## SnSi5C6 (space group P3m1), neutral H interstitial (H_i), 48-atom supercell, referenced to the pure elements
MACE-MPA-0+D3(BJ) (machine-learned potential) results
E_form: 0.55 eV

## Ge3Si3N8 (space group P-6), neutral native Ge interstitial (Ge_i), 28-atom supercell, referenced to the pure elements
PET-OMat-S (machine-learned potential) results
E_form: 4.88 eV

## Cu2GaAlSe4 (space group I-4), neutral vacancy on the Se sublattice (V_Se), 32-atom supercell, referenced to the pure elements
DFT-PBEsol results
E_form: 2.81 eV

## Al2O3 (aluminum oxide) (space group R3m), neutral vacancy on the Al sublattice (V_Al) (6-fold site), 35-atom supercell, Al-rich conditions
DFT-PBE results
E_form: 10.91 eV

## rutile-type iridium oxide, neutral vacancy on the Ir sublattice (V_Ir), 24-atom supercell, Ir-rich conditions
SevenNet-0 (machine-learned potential) results
E_form: 2.66 eV

## Ba5Al5Pb (space group P-6m2), neutral vacancy on the Al sublattice (V_Al) (4-fold site), 33-atom supercell, referenced to the pure elements
DFT-PBE results
E_form: 1.43 eV

## Al6N5P (space group Cm), neutral vacancy on the Al sublattice (V_Al) (site 1 of 6), 36-atom supercell, referenced to the pure elements
PET-OMat-S (machine-learned potential) results
E_form: 1.70 eV

## HfSnO4 (space group Cmmm), neutral vacancy on the O sublattice (V_O) (next to 2 Hf and 1 Sn), 24-atom supercell at -0.75% (001) epitaxial strain ({001} in tetragonal indexing), pure-element chemical potentials
DFT-PBEsol results
E_form: 4.80 eV

## GaBP2 (space group R3m), neutral vacancy on the Ga sublattice (V_Ga), +1% equibiaxial strain in (0001) ∥ cubic {111}, supercell size: 28 atoms, pure elemental reservoirs
DFT-PBEsol results
remark: doubtful: it includes the strain energy of another functional's geometry
E_form: 2.40 eV

## ZrCuSi2 (space group P4/nmm), neutral vacancy on the Cu sublattice (V_Cu), 32-atom supercell, referenced to the pure elements
DFT-PBEsol results
E_form: 1.55 eV

## ScGe2SbTe5 (space group P3m1), neutral vacancy on the Te sublattice (V_Te) (next to 3 Sc), 36-atom supercell, referenced to the pure elements
DFT (LDA) results
remark: doubtful: it includes the strain energy of another functional's geometry
E_form: 3.39 eV

## HgZnTe2 (space group P6_3mc), neutral Hg-on-Zn antisite defect (Hg_Zn), 32-atom supercell, referenced to the pure elements
DFT-r2SCAN results
E_form: 0.70 eV